Calculations on gaseous NHiPr (name: isopropylaminyl radical) with binary-encounter-Bethe (BEB) theory on Hartree-Fock orbitals with an ωB97M-V threshold (remark: not checked against measurements; its ionization threshold is unsure) yield an incident electron energy at maximum ionization cross section of 79 eV. Calculations on sodium interstitial at a coherent twin boundary (CTB) lying on (111) in Te1 Zn1 (F-43m, no. 216) (a rotation twin, charge +1) with r²SCAN yield a net atomic charge of Na from Bader analysis, lowest-energy site in the fault of 0.83 e, a d_min(Na–X) at the minimum-energy site in the fault, X = any neighbouring atom of 2.902 angstrom, a Bader charge on Na in the bulk-like region far from the fault of 0.82 e and a d_NN(Na) far from the fault of 2.831 angstrom. Calculations on the reaction Hf(NMe2)4 → C8H23HfN4* + H* (by C-H scission; Hf(NMe2)4 = tetrakis(dimethylamido)hafnium) at a full inhibitor layer of methoxytrimethylsilane (bound by SiMe3(OMe) → SiC4H11O* + ½ H2; 2.7 per nm²) on bare W(110) surface (1.48 nm² cell) with rev-vdW-DF2//r²SCAN+rVV10 (remark: not checked against measurements; an unconfirmed saddle) yield a TS energy relative to separated reactants of 0.90 eV, an E_TS − E_IS, with the adsorbed state as initial state (IS) of 1.41 eV and a ΔE_TS, inhibited minus uninhibited surface, each at its best site of 3.93 eV. Calculations on a Zn atom (bonded to 4 O; 3.47 Å from the defect) at an O vacancy (charge 0; the missing O was bonded to 1 In and 3 Zn; nearest metals In at 1.7 Å, Zn at 1.8 Å, Zn at 1.9 Å, Zn at 2.3 Å and Zn at 3.4 Å) in amorphous In-Zn oxide (In:Zn = 1:3) with HSE06 on r²SCAN geometries (remark: such values missed their lab check; a learned potential made the glass; the sign means little, as η is near 1) yield a ⁶⁷Zn quadrupolar coupling constant C_Q of -10.5 MHz. Calculations on a Cl atom (bonded to Al, and to Ru of the surface; one of 2 alike) of intact adsorbed AlCl3 on pristine Ru(0001) (coverage 0.99 per nm²) with r²SCAN on r²SCAN+rVV10 geometries (remark: at best metastable, as a reacted form is lower) yield a Q_Bader of Cl (ground state) of -0.68 e, a final-state partial charge on Cl from Bader analysis, including the charge of the core hole of -0.09 e and an adsorbate's uptake of Bader electrons in response to core ionisation (overstates the charge transfer) of 0.56. Calculations on the formation of NH2* and HF* from NH3* and F* on the Si-terminated (021) surface of C49-TiSi2 (lattice constants a < c < b) with harmonic transition-state theory on optB88-vdW//rev-vdW-DF2 (remark: the same calculation in rev-vdW-DF2 missed its lab check on barriers) yield a log10 of the forward rate constant in site⁻¹ s⁻¹ at 200 °C and unit coverages of 3.7, a log10 of the forward rate constant in site⁻¹ s⁻¹ at 300 °C and unit coverages of 5.3, a log10 of the forward rate constant in site⁻¹ s⁻¹ at 400 °C and unit coverages of 6.5 and a log10 k_b (s⁻¹ per site, unit coverages) at 300 °C of 7.8. Calculations on the complexation equilibrium [Zn(H2O)6]²⁺ + C4H5NO4²⁻ ⇌ [Zn(C4H5NO4)(H2O)3] + 3 H2O in water (ligand, in any protonation state: iminodiacetate) with PBE0-D3(BJ)/SMD//B3LYP-D4 with no outer waters (remark: the same calculation in ωB97M-V/SMD missed its lab check; the method's mean absolute error on like measurements is 8.8 log units) yield a log10 of the stability constant at 25 °C of 20.3. Calculations on the gas-phase dissociative electron attachment e⁻ + ZrCp(OH)3 → Zr(OH)3 + Cp⁻ with B2GP-PLYP-D3(BJ)//ωB97X-D3(BJ) (remark: not checked against measurements) yield a thermochemical threshold at 0 K of 2.22 eV. With B3LYP-D4/C-PCM, we obtain for the third transition state in the aqueous cleavage of the Si-O bond of Si(OSiH3)2(OH)-OSiH3 (a cluster model of SiO2) by water (helped by H2PO4⁻) (3 further explicit waters, etchant at 1 mol/L, associative path; at this point: H transfer) a silicon–oxygen separation along the bond to the leaving group of 1.895 angstrom and a magnitude of the imaginary wavenumber of 431 cm^-1. With r²SCAN, we obtain for the recoil ejection of SiF3 from the surface of Si0.5Ge0.5(100)-(2×1), with one H on each dimer atom, then modified (added HF: 2.4 per nm²) (kick along the outward normal to the group SiF3 as a whole, which has 1 Si-Ge bond to the surface and whose Si lies 1.01 Å below the highest atom, 1.22 nm² cell at 0 K) a d(Si–Ge) for the bond to the surface before the kick of 2.35 angstrom, a mean Si-F bond length within the group (before the kick) of 1.59 Å and a total Bader charge of the group before recoil of -0.06 e. Calculations on the reaction O-[C3H9Si]* + Hf(NMe2)4 → O-Hf(NMe2)3* + [C3H9Si]NMe2 (Hf(NMe2)4 = tetrakis(dimethylamido)hafnium) at a full inhibitor layer of (dimethylamino)trimethylsilane (bound by SiMe3(NMe2) + H* → SiC3H9* + C2H7N; 3.4 per nm²) on amorphous TiO2 surface with an OH density of 4.1 nm⁻² (1.46 nm² cell, gas at 10 Pa) with transition-state theory on optB88-vdW//r²SCAN+rVV10 (remark: not checked against measurements; from a constrained structure, not a true saddle; one patch of a glass that a learned potential made; with estimated vibrations) yield an Arrhenius activation energy at 250 °C, relative to the adsorbed state of 1.47 eV, a log10 of the rate constant from the adsorbed state in s⁻¹ at 250 °C of -4.9, a base-10 logarithm of the reverse rate coefficient in s⁻¹ at 250 °C of 2.2 and a log10 of the reactive sticking probability at 250 °C of -16.6. Calculations on the gas-phase reaction [Al(NCO)3]2 → 2 Al(NCO)3 with ωB97M-V//PBE0-D3(BJ) (remark: not checked against measurements) yield a dissociation enthalpy ΔH at 298 K of 191.1 kJ mol⁻¹, a ΔG_rxn at 298 K and 1 bar of 132 kJ mol⁻¹, a ΔG_rxn at 500 K and 1 bar of 90 kJ mol⁻¹ and a ΔG_rxn at 700 K and 1 bar of 50 kJ mol⁻¹. Calculations on [Ni(C2H2N3)(H2O)5]+ (solvent: water) (octahedral, triplet, ligand bound by 1 ring N; ligand, in any protonation state: 1,2,4-triazole) with B3LYP-D4/C-PCM with no outer waters yield a r(Ni–N_ring) of 2.021 angstrom, a shortest Ni–O(aqua) bond length of 2.105 angstrom and a maximum Ni–O(water) bond length of 2.117 angstrom. Calculations on the aqueous conversion of [MoO3(C2O4)]²⁻ (distorted trigonal bipyramidal, singlet, ligand bound by 2 carboxyl O) to [MoO2(C2O4)(OH)2]²⁻ (octahedral, singlet, ligand bound by 2 carboxyl O) (balanced by liquid water; ligand, in any protonation state: oxalate) with PBE0-D3(BJ)/SMD//B3LYP-D4 with no outer waters (remark: not checked against measurements) yield a standard free energy change ΔG° at 25 °C of 21.6 kJ mol⁻¹. Calculations on a Cl atom (bonded to Hf, and to In of the surface) of intact adsorbed HfCl4 on bare, unpassivated amorphous InGaZnO4 (coverage 0.86 per nm²) with PBEsol ΔSCF on r²SCAN+rVV10 geometries (remark: its lab check passed, but had no case like this; one small patch, and a learned potential made the glass) yield a Cl 2p3/2 BE (vs. E_vac of the adsorbate-free surface, one-point calibration to experiment) of 204.76 eV. With HSE06 on r²SCAN+rVV10 geometries, we obtain for a 5-layer stack of WS2 in AbA CaC BcB AbA BaB stacking (sites lettered from the bottom, anions in capitals) (remark: not checked against measurements) a calculated VBM–CBM gap of 1.65 eV. With rev-vdW-DF2, we obtain for Ta(HN(CH3)2)(N(CH3)2)2(NH2) adsorbed on N-terminated ε-TaN(10-11) a total net Bader charge summed over the adsorbate atoms of -0.20 e, an adsorption-induced work function change at a coverage of one adsorbate per 1.96 nm² of -1.12 eV and a highest harmonic vibrational frequency of the adsorbate of 3467 cm^-1. With r²SCAN+rVV10, we obtain for a free-standing (001) film of 3 cation layers cut from rutile (P42/mnm) GeO2 (bare, held to its symmetry) (remark: not checked against measurements; keeps its phase only while its symmetry is held; the k-mesh can miss a band edge) an E_vac − E_VBM averaged over both surfaces of 7.20 eV, an E_vac − E_CBM averaged over both faces of 6.02 eV and a calculated VBM–CBM gap (counting any surface states) of 1.18 eV. With r²SCAN, we obtain for aluminum at the Σ3 (110) twist boundary in body-centered cubic molybdenum (one solute atom per 0.84 nm²) (remark: this method missed its lab check) a segregation energy at the most stable site, relative to a substitutional site in bulk Mo (negative = favorable segregation) of 0.02 eV. Calculations on the Si2H6 adsorbate on Ir(111) precovered with acetylacetonate (acac) at an areal density of 3.1 nm⁻² (1.61 nm² cell, acac: acetylacetonate) with rev-vdW-DF2 (remark: it may split as it lands; the layer has a lower arrangement that the search missed; the search may have missed a lower arrangement of the layer) yield a total net Bader charge summed over the adsorbate atoms of 0.01 e, a ΔΦ_ads of 0.12 eV and a highest harmonic vibrational frequency of the adsorbate of 2180 cm^-1. With ωB97M-V//ωB97X-D3(BJ), we obtain for the gas-phase ion-pair formation e⁻ + CClI2 → CI2⁺ + Cl⁻ + e⁻ (remark: not checked against measurements) a thermochemical threshold at 0 K of 7.78 eV. Calculations on the gas-phase reaction BCl(OH)2 → B(OH)2 + Cl with a collision-limit estimate on ωB97M(2)//PBE0-D3(BJ) (remark: not checked against measurements) yield an upper-bound log10 k(p→∞) at 200 °C, with k in s⁻¹ of -39.2, an upper-bound log10 k(p→∞) at 300 °C, with k in s⁻¹ of -29.4 and an upper-bound log10 k(p→∞) at 400 °C, with k in s⁻¹ of -22.5. With B2GP-PLYP-D3(BJ)//ωB97X-D3(BJ), we obtain for the gas-phase ion-pair formation e⁻ + AlMe3(SMe2) → AlMe3⁻ + Me2S⁺ + e⁻ (remark: not checked against measurements) a thermochemical threshold at 0 K of 9.38 eV. Calculations on As2 Pd2 Sr1 (I4/mmm, no. 139) (r2SCAN structure) with PBEsol + Boltzmann transport with a constant relaxation time (remark: the same calculation in r2SCAN missed its lab check on Hall coefficients for a constant mean free path; a component's sign depends on the scattering that is assumed) yield an ordinary R_H (B ∥ a, B → 0, 295 K) of 0.436 ×10⁻¹⁰ m³/C, a R_H (ordinary, B → 0, B ∥ c, T = 295 K, negative if electron-like) of -0.865 ×10⁻¹⁰ m³/C and a low-field ordinary Hall constant at 295 K, averaged over field directions (positive if hole-like) of 0.002 ×10⁻¹⁰ m³/C. With PW6B95-D3(BJ)//ωB97X-D3(BJ), we obtain for the HfF4···SiH3 pre-reaction complex for gas-phase abstraction leading to HfF3 + SiH3F (doublet) (remark: not checked against measurements; strong spin-orbit coupling is left out) a H_rel (298 K, separated reactants as zero) of -18.6 kJ mol⁻¹. With PBEsol + Boltzmann transport with a constant mean free path, we obtain for MoSi2-type Au2Al (I4/mmm) (r2SCAN structure) (remark: the same calculation in r2SCAN missed its lab check; the lattice has imaginary phonons at 295 K in one or more functionals) a n_H(295 K) from the magnitude of the mean Hall coefficient of 3.62 ×10²² cm⁻³ and a Hall mobility at 295 K normalized to a 1 nm mean free path of 1.56 cm2/V·s. Calculations on α-cristobalite SiO2(101) (4.9 single silanols per nm²) with adsorbed CH2 (coverage 0.61 per nm², intact) with r²SCAN+rVV10 (remark: at best metastable, as a reacted form is lower in r2SCAN+rVV10) yield a q_ads (Bader, net) of -0.15 e, an adsorbate-induced shift of the vacuum level of -0.16 eV and an absolute Hirshfeld spin moment of the adsorbate of 0.00 μ_B. With B2GP-PLYP-D3(BJ)//ωB97X-D3(BJ), we obtain for the gas-phase dissociation SiCl2(OMe2) → SiCl2 + Me2O (remark: not checked against measurements) a BDE at 0 K of 0.68 eV. Calculations on the reaction Al(dmae)2* + F* → Al vacancy + AlF(dmae)2(g) (dmae = 2-dimethylaminoethoxide) at a top Al atom (originally bonded to 3 O and 3 F) on fluorinated α-Al2O3(0001), with 15.3 F per nm² (1.37 nm² cell) with ωB97M-V//r²SCAN+rVV10 (remark: not checked against measurements; a state may be metastable) yield an energy required for desorption of the etch product of 3.26 eV. Calculations on As_Al in RuAl(100) (Al termination, depth 2.8 Å) with r²SCAN+rVV10 on rescaled rev-vdW-DF2 geometries (remark: the same calculation in rev-vdW-DF2 missed its lab check on pure metals) yield a substitutional impurity formation energy (μ_As set by gaseous AsH3 minus 3/2 H2, μ_Al by bulk solid Al) of 0.28 eV and a segregation energy ΔE_seg referenced to a like site 5.8 Å beneath the surface (negative values favour this site) of 0.34 eV. With rev-vdW-DF2//r²SCAN+rVV10, we obtain for the reaction AsH3(g) + CH3* → AsH2* + CH4(g) (exchange with a surface group; the molecule's H atom bonds to the surface group's C atom, and the rest of the molecule stays on the surface) at a surface Ga atom on otherwise clean GaAs(111)A-2×2 (a neighbouring As bears H, 1.66 nm² cell) (remark: not checked against measurements) an E_ads of the unreacted molecule (negative = bound) of -0.38 eV, an energy of the separated products relative to the separated reactants of -0.92 eV, a reaction energy to the adsorbed product state, referenced to the separated reactants, before desorption of -1.05 eV and an energy of desorption of the gaseous product of 0.13 eV. With LDA on r²SCAN+rVV10 geometries, we obtain for Si substituting for Al at the 180° domain wall on (21-30) in wurtzite AlN (an IDB* with a kink every 2½ cells, whose step moves those kinks, at +2% biaxial strain across the polar axis, charge +1, one defect per 82 Å² of wall) (remark: not checked against measurements; uncorrected for its images' field, which can attract the wall) a trapping energy of the defect at the domain wall, positive if attractive of 0.080 eV and an abs(ΔE) between the two domains of 0.001 eV.